{"compound": "HfGeO₄", "space_group": "P4/nbm, No. 125", "system": "(100) surface, 10.2-Å-thick slab", "method": "SevenNet-0 (machine-learned potential)", "E_surf [J/m²]": 0.89}
{"compound": "In2AlAs3", "space_group": "P-3m1", "system": "(10-10) surface, 6.8 Å film", "method": "DFT-PBEsol", "E_surf [J/m²]": 0.53}
{"compound": "La5YAs6", "space_group": "C2/m", "system": "(010) surface, 19.3 Å film", "method": "vdW-DF3-opt1", "remark": "doubtful: it includes the strain energy of another functional's geometry", "E_surf [J/m²]": 1.30}
{"compound": "Y6Rh5Pd", "space_group": "Cmmm", "system": "(010) surface, 21.5 Å film", "method": "r2SCAN+D3(BJ)", "E_surf [J/m²]": 1.64}
{"compound": "V₅Mo₇", "space_group": "C2/m, No. 12", "system": "(100) surface, 19.4-Å-thick slab", "method": "HSE12s", "remark": "doubtful: it includes the strain energy of another functional's geometry", "E_surf [J/m²]": 3.23}
{"compound": "Ti₅As₂S", "space_group": "Pbam, No. 55", "system": "(010) surface, 15.1-Å-thick slab", "method": "DFT-PBEsol", "E_surf [J/m²]": 2.11}
{"compound": "HfPdZn₂", "space_group": "F4̄3m, No. 216", "system": "(110) surface, 8.9-Å-thick slab", "method": "MS-PBEl", "remark": "doubtful: it includes the strain energy of another functional's geometry", "E_surf [J/m²]": 1.52}
{"compound": "ordered Ta₀.₅Nb₀.₅W₃", "space_group": "Imm2, No. 44", "system": "(100) surface, 7.9-Å-thick slab", "method": "vdW-DF2", "remark": "doubtful: it includes the strain energy of another functional's geometry", "E_surf [J/m²]": 3.34}
{"compound": "Y₂NBi", "space_group": "P4/nmm, No. 129", "system": "(100) surface, 6.8-Å-thick slab", "method": "hybrid DFT (HSE06)", "remark": "doubtful: it includes the strain energy of another functional's geometry", "E_surf [J/m²]": 1.14}
{"compound": "Co₂Cu₃Al₂", "space_group": "R3m, No. 160", "system": "(112̄0) surface, 5.2-Å-thick slab", "method": "DFT (r2SCAN)", "E_surf [J/m²]": 1.56}
{"compound": "YCu2Si2", "space_group": "I4/mmm", "system": "(100) surface, 3.9 Å film", "method": "DFT (LDA)", "remark": "doubtful: it includes the strain energy of another functional's geometry", "E_surf [J/m²]": 1.87}
{"compound": "NbVO₅", "space_group": "P2₁/m, No. 11", "system": "(010) surface, 3.7-Å-thick slab", "method": "N12", "remark": "doubtful: it includes the strain energy of another functional's geometry", "E_surf [J/m²]": 0.45}
{"compound": "Y₃InS", "space_group": "Cmcm, No. 63", "system": "(100) surface, 7.8-Å-thick slab", "method": "DFT (r2SCAN)", "E_surf [J/m²]": 1.18}
{"compound": "La₆GaSb₂", "space_group": "P6̄2m, No. 189", "system": "(101̄0) surface, 22.1-Å-thick slab", "method": "HISS", "remark": "doubtful: it includes the strain energy of another functional's geometry", "E_surf [J/m²]": 0.74}
{"compound": "Hf₄MoPd₃", "space_group": "P4/mmm, No. 123", "system": "(110) surface, 11.5-Å-thick slab", "method": "hybrid DFT (HSE06)", "remark": "doubtful: it includes the strain energy of another functional's geometry", "E_surf [J/m²]": 1.81}
{"compound": "Ti₂TaBi", "space_group": "P4/mmm, No. 123", "system": "(110) surface, 4.9-Å-thick slab", "method": "DFT-PBEsol", "E_surf [J/m²]": 1.42}